Simulation summary

With r2SCAN, we obtain for LaMgTiN3 [Fddd] a D_calc of 5.45 g/cm³, an energy relative to competing phases of 12 meV/atom and a cohesive energy per atom of 5.66 eV atom⁻¹.

With r2SCAN, we obtain for orthorhombic WMn₂B₄ [Imm2] a D_calc of 9.00 g/cm³, an energy relative to competing phases of 88 meV/atom, a cohesive energy per atom of 5.94 eV atom⁻¹ and a Fermi-level density of states of 0.42 per eV per atom.

Calculations on BaNiAlSi2 [R-3m] with r2SCAN yield a D_calc of 4.50 g/cm³, an energy relative to competing phases of 92 meV/atom, a cohesive energy per atom of 4.38 eV atom⁻¹ and a Fermi-level density of states of 0.40 per eV per atom.

Calculations on Ta3Ru4Ge [Im-3m] with PBEsol yield a D_calc of 14.12 g/cm³, an energy relative to competing phases of 131 meV/atom and a Fermi-level density of states of 1.19 per eV per atom.

With r2SCAN, we obtain for monoclinic Ba₆Hf₃TaMoTcO₁₈ [Pm] a D_calc of 7.96 g/cm³ and a cohesive energy per atom of 6.63 eV atom⁻¹.

Calculations on Bi2IrO7 [Pc] with r2SCAN+rVV10 yield a D_calc of 9.56 g/cm³, an energy relative to competing phases of 119 meV/atom and a cohesive energy per atom of 4.17 eV atom⁻¹.

As measured, TeO2 (paratellurite, P41212) has a density of 6 g/cm³ (293 K). Calculations on tetragonal TeO₂ (tellurium dioxide) [I-42d] with r2SCAN+D4 yield a D_calc of 6.14 g/cm³ and an energy relative to competing phases of 86 meV/atom.

Calculations on monoclinic SbSiSe₄ [C2/c] with r2SCAN+rVV10 yield a D_calc of 4.36 g/cm³, an energy relative to competing phases of 11 meV/atom and a cohesive energy per atom of 3.43 eV atom⁻¹.

Calculations on orthorhombic AgGa [Pnma] (treated as non-magnetic) with r2SCAN yield a D_calc of 8.45 g/cm³, a cohesive energy per atom of 2.84 eV atom⁻¹ and a Fermi-level density of states of 0.228 per eV per atom.

Calculations on trigonal Nb₂Cr₄C₃ [P-3m1] (treated as non-magnetic) with r2SCAN yield a D_calc of 7.22 g/cm³, a cohesive energy per atom of 5.52 eV atom⁻¹ and a Fermi-level density of states of 0.415 per eV per atom.

With r2SCAN+rVV10, we obtain for orthorhombic In₃Ga₂Sb₅ [Cmc2₁] a D_calc of 5.67 g/cm³, an energy relative to competing phases of 15 meV/atom and a cohesive energy per atom of 2.99 eV atom⁻¹.

With r2SCAN+rVV10, we obtain for monoclinic La₂(Te₂O₄)(SO₄)₂ [P2₁/c] a D_calc of 4.73 g/cm³, an energy relative to competing phases of 58 meV/atom and a cohesive energy per atom of 5.11 eV atom⁻¹.

With r2SCAN, we obtain for tetragonal SrCuO [P4/nmm] a D_calc of 5.63 g/cm³, an energy relative to competing phases of 323 meV/atom, a cohesive energy per atom of 4.50 eV atom⁻¹ and a Fermi-level density of states of 0.19 per eV per atom.

With r2SCAN, we obtain for hexagonal HfWC₂ [P6₃/mmc] a D_calc of 14.35 g/cm³, an energy relative to competing phases of 18 meV/atom, a cohesive energy per atom of 8.00 eV atom⁻¹ and a Fermi-level density of states of 0.03 per eV per atom.

Calculations on orthorhombic NbRe₂Rh₅ [Pmmn] with r2SCAN yield a D_calc of 14.27 g/cm³, an energy relative to competing phases of 18 meV/atom, a cohesive energy per atom of 6.47 eV atom⁻¹ and a Fermi-level density of states of 0.66 per eV per atom.

With r2SCAN+rVV10, we obtain for monoclinic Ni₃AgAs₃ [P2/m] a D_calc of 8.25 g/cm³, an energy relative to competing phases of 45 meV/atom, a cohesive energy per atom of 4.09 eV atom⁻¹ and a Fermi-level density of states of 0.42 per eV per atom.

With r2SCAN, we obtain for Ti2W5Fe6 [R-3m] a D_calc of 12.54 g/cm³, an energy relative to competing phases of 134 meV/atom, a cohesive energy per atom of 5.91 eV atom⁻¹ and a Fermi-level density of states of 0.83 per eV per atom.

With r2SCAN+rVV10, we obtain for Cu3O4 [P-1] a D_calc of 5.57 g/cm³, a cohesive energy per atom of 4.03 eV atom⁻¹ and a Fermi-level density of states of 0.143 per eV per atom.

Experimentally, As2O5 (phase not stated) has a density of 4.32 g/cm³ (described as amorphous powder). Calculations on monoclinic As₂O₅ (arsenic pentoxide) [C2/c] with r2SCAN+U yield a D_calc of 4.79 g/cm³.

With r2SCAN+rVV10, we obtain for TiRuS3 [Pc] a D_calc of 4.87 g/cm³, an energy relative to competing phases of 19 meV/atom and a cohesive energy per atom of 5.32 eV atom⁻¹.

Calculations on triclinic GeV₂Se₅ [P-1] with r2SCAN+rVV10 yield a D_calc of 5.28 g/cm³, an energy relative to competing phases of 34 meV/atom, a cohesive energy per atom of 4.14 eV atom⁻¹ and a Fermi-level density of states of 0.21 per eV per atom.

With r2SCAN, we obtain for orthorhombic Rb₃Al₂(NO₂)F₁₀ [Pmm2] a D_calc of 3.22 g/cm³, an energy relative to competing phases of 57 meV/atom and a cohesive energy per atom of 4.41 eV atom⁻¹.

With r2SCAN, we obtain for orthorhombic Mg₂Sc₂O₅ [Pbam] a D_calc of 3.78 g/cm³, an energy relative to competing phases of 103 meV/atom and a cohesive energy per atom of 6.22 eV atom⁻¹.

Calculations on triclinic MgAl₂TiO₆ [P1] with r2SCAN yield a D_calc of 3.73 g/cm³, an energy relative to competing phases of 33 meV/atom and a cohesive energy per atom of 6.31 eV atom⁻¹.

With r2SCAN+U, we obtain for CaNiScO4 [P-1] a D_calc of 4.55 g/cm³, an energy relative to competing phases of 29 meV/atom and a Fermi-level density of states of 0.06 per eV per atom.

With r2SCAN, we obtain for orthorhombic CoPdGe [Pnma] a D_calc of 9.86 g/cm³, an energy relative to competing phases of 94 meV/atom, a cohesive energy per atom of 4.44 eV atom⁻¹ and a Fermi-level density of states of 0.39 per eV per atom.

With r2SCAN, we obtain for spinel Lu₂MgSe₄ a D_calc of 6.10 g/cm³, an energy relative to competing phases of -9 meV/atom and a cohesive energy per atom of 4.85 eV atom⁻¹.

Calculations on BiRuO5 [Cc] with r2SCAN+rVV10 yield a D_calc of 7.83 g/cm³ and a cohesive energy per atom of 4.27 eV atom⁻¹.

Experiment gives Ta (Im-3m) a density of 16600 kg/m³ (at STP) and a cohesive energy of 187 kcal/mol, or 8.11 eV per atom (heat of atomisation). Calculations on cubic Ta (tantalum) [Pm-3n] with r2SCAN yield a D_calc of 16.25 g/cm³, a cohesive energy per atom of 7.94 eV atom⁻¹ and a Fermi-level density of states of 0.48 per eV per atom.

Calculations on monoclinic ZnFeO₂ [Cm] with r2SCAN+U yield a D_calc of 5.26 g/cm³ and an energy relative to competing phases of 50 meV/atom.

Calculations on triclinic W₂NiCu [P1] with r2SCAN yield a D_calc of 15.15 g/cm³, an energy relative to competing phases of 54 meV/atom, a cohesive energy per atom of 6.09 eV atom⁻¹ and a Fermi-level density of states of 0.54 per eV per atom.

With r2SCAN, we obtain for orthorhombic Mg₂WFe [Cmcm] a D_calc of 6.95 g/cm³, an energy relative to competing phases of 336 meV/atom, a cohesive energy per atom of 3.68 eV atom⁻¹ and a Fermi-level density of states of 0.50 per eV per atom.